Within r2SCAN+rVV10//rev-vdW-DF2, the reaction Ir(CH2CHCH2)(CO)3* + O* → Ir(CH2CCH2)(CO)3* + OH* on Ir(211) precovered with 7.7 O per nm² (periodic surface cell of 1.82 square nanometres) (remark: the same calculation in rev-vdW-DF2 missed its lab check on clean surfaces' barriers; the barrier may be too high, as the path starts above the reactants' lowest state; the clean surface was searched harder than the layer; the clean surface's cell may differ in width; the clean surface's value is doubtful) is found to have an ETS(covered) − ETS(clean), both relative to the gas phase of 4.03 eV.
Within rev-vdW-DF2, the reaction Al(CH3CH(CH2)CH3)3* → Al(CH3CH(CH2)CH3)2* + CH3CH(CH2)CH3* on Al/Ni-terminated NiAl(110) precovered with 1.2 iPr-amd per nm² (1.64 nm² cell, iPr-amd: N,N'-diisopropylacetamidinate) (remark: this method missed its lab check on clean surfaces' barriers; getting through the layer probably has a higher barrier; it binds differently on the clean surface) is found to have an ETS(covered) − ETS(clean), both relative to the gas phase of 0.93 eV.
Within RPBE//rev-vdW-DF2, the reaction Rh(EtCp)(chd)* → Rh(chd)* + (EtCp)* on Rh(211) precovered with 1.1 (EtCp) per nm² (1.78 nm² cell, chd: 1,3-cyclohexadiene) (remark: DFT didn't follow the whole path; the clean surface's value is doubtful) is found to have an ETS(covered) − ETS(clean), both relative to the gas phase of 0.58 eV.
the reaction Cu(P(CH3)3)(acac)* + H* → Cu(P(CH3)3)* + Hacac* on Al-terminated θ-CuAl2(001) precovered with 16.4 H per nm² (1.83 nm² cell, Hacac: acetylacetone (enol), acac: acetylacetonate) was studied in RPBE//rev-vdW-DF2 (remark: the barrier may be far too high, as the path may not begin at the reactant's lowest pose; the surface itself rearranges; the layer rearranges into a higher form than its reference, and a lower one may exist; may include a further rebuilding of the surface; the clean surface was searched harder than the layer; only an estimate, as no saddle converged; the clean surface's cell may differ in width; the clean surface's value is doubtful), where its ETS(covered) − ETS(clean), both relative to the gas phase equals 2.98 eV.
Within optB88-vdW//rev-vdW-DF2, the reaction SiCH3* → CH3* + Si* on Si-terminated TaSi2(10-12) precovered with 11.8 Si per nm² (periodic surface cell of 1.53 square nanometres) (remark: the same calculation in rev-vdW-DF2 missed its lab check on clean surfaces' barriers; the barrier may be too high, as the path starts above the reactants' lowest state) is found to have an ETS(covered) − ETS(clean), both relative to the gas phase of 0.49 eV.
the reaction MoCp(CO)2(NO)* + O* → Mo(CO)2(NO)* + cyclo[CH(O)CHCHCHCH]* on Mo(110) precovered with 11.4 O per nm² (periodic surface cell of 1.75 square nanometres) was studied in optB88-vdW//rev-vdW-DF2 (remark: the same calculation in rev-vdW-DF2 missed its lab check on clean surfaces' barriers; the layer has a lower arrangement that the search missed; the layer rearranges into a higher form than its reference, and a lower one may exist; the path's real top is probably higher; the clean surface's value is doubtful; only an estimate, as no saddle converged; the clean surface's cell may differ in width), where its ETS(covered) − ETS(clean), both relative to the gas phase equals 2.74 eV.
Co(CH2CHCH2)(CO)3* → Co(CH2CHCH)(CO)3* + H* on Si-terminated CoSi2(111) with 16.1 Si/nm² preadsorbed (periodic surface cell of 1.49 square nanometres) was studied in rev-vdW-DF2 (remark: this method missed its lab check on clean surfaces' barriers; the barrier may be too low, as DFT didn't follow the whole path; it binds differently on the clean surface), where its ETS(covered) − ETS(clean), both relative to the gas phase equals 0.20 eV.
Within r2SCAN+rVV10//rev-vdW-DF2, the decomposition of TiBr4* to TiBr3* + Br* over aluminum-terminated Al3Ti(110) with preadsorbed hydrogen (17.1 atoms/nm²) (periodic surface cell of 1.4 square nanometres) (remark: the same calculation in rev-vdW-DF2 missed its lab check on clean surfaces' barriers; the layer rearranges into a higher form than its reference, and a lower one may exist; the search may have missed a lower arrangement of the layer; it binds differently on the clean surface; the clean surface's value is doubtful) is found to have an ETS(covered) − ETS(clean), both relative to the gas phase of 1.38 eV.